Computed values

Compound	Case	Functional	Remark	Result
clean copper (111) surface	reaction MoO2Cl2 → MoO2Cl* + Cl* at a full inhibitor layer of acetic acid (bound by AcOH → C2H3O2* + ½ H2; 6.7 per nm²), less one molecule per cell,, 1.48 nm² slab cell, gas phase at 10 Pa	transition-state theory on optB88-vdW//r²SCAN+rVV10	not checked against measurements; a small barrier may precede the bound state; from a constrained structure, not a true saddle; the inhibitors move aside, over an unknown barrier; the product can fall back, so it assumes a further step that takes 1 s; the top is only an upper limit; the top may be a constrained point on the way into the layer; with estimated vibrations	log10 of the net rate per site in s⁻¹, ignoring competing reactions (250 °C) -4.5; log10 of the net rate per site in s⁻¹, ignoring competing reactions (400 °C) -6.4; log10 of the net rate per site in s⁻¹, ignoring competing reactions (550 °C) -7.5
amorphous HfO2 with 6.7 OH per nm²	reaction O-H* + Hf(NMe2)4 → O-Hf(NMe2)3* + HNMe2 (Hf(NMe2)4 = tetrakis(dimethylamido)hafnium) at a full inhibitor layer of dichlorodimethylsilane (bound by SiMe2Cl2 + H* → SiC2H6Cl* + HCl; 3.3 per nm²), 1.19 nm² cell, gas at 10 Pa	transition-state theory on rev-vdW-DF2//r²SCAN+rVV10	not checked against measurements; a surface atom is drawn up, over an unknown barrier; one patch of a glass that a learned potential made; with estimated vibrations	log10 of the net rate per site in s⁻¹, ignoring competing reactions (150 °C) -26.1; log10 of the net rate per site in s⁻¹, ignoring competing reactions (250 °C) -22.1; log10 of the net rate per site in s⁻¹, ignoring competing reactions (350 °C) -19.4
amorphous SiO2 with 4.1 OH per nm²	reaction [C8H17O3P]H* + MoO2Cl2 → [C8H17O3P]MoO2Cl* + HCl at a full inhibitor layer of octylphosphonic acid (bound by OctPO3H2 + OH* → PC8H18O3* + H2O; 4.1 per nm²), 1.45 nm² cell, gas at 10 Pa	transition-state theory on r²SCAN+rVV10	not checked against measurements; a chelated product may be lower; an unconfirmed saddle; one patch of a glass that a learned potential made; the separated products may be too high; the slab has a lower form; with estimated vibrations	log10 of the net rate per site in s⁻¹, ignoring competing reactions (250 °C) -5.2; log10 of the net rate per site in s⁻¹, ignoring competing reactions (400 °C) -3.7; log10 of the net rate per site in s⁻¹, ignoring competing reactions (550 °C) -3.0
W(110), with half a layer of O in threefold hollows (2×1)	reaction MoO2Cl2 → MoO2Cl* + Cl*, 1.13 nm² cell, gas at 10 Pa	transition-state theory on r²SCAN+rVV10	this method missed its lab check on sticking probabilities; a bond of the adsorbed molecule is much longer than in the gas; a lower path may exist; a structure isn't fully relaxed; other bonds change too; the product can fall back, so it assumes a further step that takes 1 s	log10 of the net rate per site in s⁻¹, ignoring competing reactions (150 °C) 4.2; log10 of the net rate per site in s⁻¹, ignoring competing reactions (250 °C) 4.0; log10 of the net rate per site in s⁻¹, ignoring competing reactions (350 °C) 3.7; log10 of the net rate per site in s⁻¹, ignoring competing reactions (450 °C) 3.3
bare TiN(100) surface	reaction [C6H6N]* + ZrCp(NMe2)3 → NMe2* + [C6H6N]Zr(C5H5)(NMe2)2 (ZrCp(NMe2)3 = (cyclopentadienyl)tris(dimethylamido)zirconium) at a full inhibitor layer of aniline (bound by aniline → C6H6N* + ½ H2; 4.5 per nm²), 1.78 nm² slab cell, gas phase at 10 Pa	transition-state theory on r²SCAN+rVV10	not checked against measurements; from a constrained structure, not a true saddle; its electronic state is in doubt; the final products' energy is unknown; with estimated vibrations	log10 of the net rate per site in s⁻¹, ignoring competing reactions (150 °C) -65.5; log10 of the net rate per site in s⁻¹, ignoring competing reactions (250 °C) -54.3; log10 of the net rate per site in s⁻¹, ignoring competing reactions (350 °C) -46.7
β-Si3N4(0001) with 6.0 OH and 6.0 NH per nm²	reaction N-H* + Ru(C6H6)(chd) → N-Ru(C6H6)(chd·H)* (Ru(C6H6)(chd) = (benzene)(1,3-cyclohexadiene)ruthenium), 1.50 nm² cell, gas at 10 Pa	transition-state theory on r²SCAN+rVV10	this method missed its lab check on sticking probabilities; a higher saddle may lie on the way; a lower path may exist; a spin crossing wasn't calculated; other bonds change too; the path runs on past a lower product; the product can fall back, so it assumes a further step that takes 1 s; the saddle may be that of another motion; the slab has a lower form; with estimated vibrations	log10 of the net rate per site in s⁻¹, ignoring competing reactions (150 °C) -41.5; log10 of the net rate per site in s⁻¹, ignoring competing reactions (250 °C) -36.4; log10 of the net rate per site in s⁻¹, ignoring competing reactions (350 °C) -32.9; log10 of the net rate per site in s⁻¹, ignoring competing reactions (450 °C) -30.3
OH-terminated amorphous Al2O3 (7.2 OH nm⁻²)	reaction C5H7O2* + H2O → Hacac + OH* at a full inhibitor layer of acetylacetone (enol) (bound by Hacac + OH* → C5H7O2* + H2O; 3.6 per nm²), 1.11 nm² slab cell, gas phase at 10 Pa	transition-state theory on ωB97M-V//r²SCAN+rVV10	r2SCAN+rVV10 missed its lab check on layers' densities and losses; one patch of a glass that a learned potential made; the loss may only thin the layer; the slab has a lower form; the top comes before the co-reactant splits	log10 of the net rate per site in s⁻¹, ignoring competing reactions (150 °C) -4.6; log10 of the net rate per site in s⁻¹, ignoring competing reactions (250 °C) -3.4; log10 of the net rate per site in s⁻¹, ignoring competing reactions (350 °C) -2.6; log10 of the net rate per site in s⁻¹, ignoring competing reactions (450 °C) -1.9
clean ruthenium (0001) surface	reaction Ru(tmm)(CO)3 → Ru(tmm)(CO)2* + CO* (Ru(tmm)(CO)3 = tricarbonyl(trimethylenemethane)ruthenium) at a full inhibitor layer of diethyl sulfide (bound by Et2S → C2H5S* + C2H5*; 2.5 per nm²), 1.57 nm² slab cell, gas phase at 10 Pa	transition-state theory on rev-vdW-DF2//r²SCAN+rVV10	not checked against measurements; from a constrained structure, not a true saddle; the inhibitors move aside, over an unknown barrier; the top may be a constrained point on the way into the layer; with estimated vibrations	log10 of the net rate per site in s⁻¹, ignoring competing reactions (150 °C) -9.5; log10 of the net rate per site in s⁻¹, ignoring competing reactions (250 °C) -7.9; log10 of the net rate per site in s⁻¹, ignoring competing reactions (350 °C) -6.7
Si(100)-(2×1) with two H per dimer, one on each dimer atom	reaction Si-H* + Ru(tmm)(CO)3 → Si-Ru(CO)3(tmm·H)* (Ru(tmm)(CO)3 = tricarbonyl(trimethylenemethane)ruthenium), 1.18 nm² slab cell, gas phase at 10 Pa	transition-state theory on optB88-vdW//r²SCAN+rVV10	r2SCAN+rVV10 missed its lab check on sticking probabilities; from a constrained structure, not a true saddle; with estimated vibrations	log10 of the net rate per site in s⁻¹, ignoring competing reactions (350 °C) -8.0; log10 of the net rate per site in s⁻¹, ignoring competing reactions (450 °C) -6.8
clean molybdenum (110) surface	reaction MoF6 → MoF5* + F* at a full inhibitor layer of acetic acid (bound by AcOH → C2H3O* + O* + ½ H2; 3.9 per nm²), 1.54 nm² slab cell, gas phase at 10 Pa	transition-state theory on r²SCAN+rVV10	not checked against measurements; from a constrained structure, not a true saddle; other bonds change too; the adsorbed precursor is ionized, so this holds only at about one per cell; the product can fall back, so it assumes a further step that takes 1 s; with estimated vibrations	log10 of the net rate per site in s⁻¹, ignoring competing reactions (250 °C) 4.2; log10 of the net rate per site in s⁻¹, ignoring competing reactions (400 °C) 3.6; log10 of the net rate per site in s⁻¹, ignoring competing reactions (550 °C) 0.8
wurtzite CoO(0001) with 5.7 bridging OH per nm² (a model of native cobalt oxide)	reaction O-[C6H11]* + Hf(NMe2)4 → O-Hf(NMe2)3* + [C6H11]NMe2* (Hf(NMe2)4 = tetrakis(dimethylamido)hafnium) at a full inhibitor layer of 3-hexyne (bound by hexyne + H* → C6H11*; 2.8 per nm²), less one molecule per cell,, 1.40 nm² slab cell, gas phase at 10 Pa	transition-state theory on optB88-vdW//r²SCAN+rVV10	not checked against measurements; an unconfirmed saddle; the product can fall back, so it assumes a further step that takes 1 s; this method nearly closes the oxide's gap; with estimated vibrations	log10 of the net rate per site in s⁻¹, ignoring competing reactions (150 °C) -12.6; log10 of the net rate per site in s⁻¹, ignoring competing reactions (250 °C) -13.2; log10 of the net rate per site in s⁻¹, ignoring competing reactions (350 °C) -14.4